Calculated properties

* gas-phase reaction La(SMe)3 → La(SMe)2 + SMe: PBE0-D3(BJ) La-L bond length in the reactant (L = leaving ligand, bound through S) 2.665 Å, summed Wiberg-Mayer bond order to the departing ligand 1.04, inverse compliance constant of the breaking bond 144 N/m, Bader charge of the leaving ligand in the reactant -0.63 e, unrelaxed electronic dissociation energy 387 kJ mol⁻¹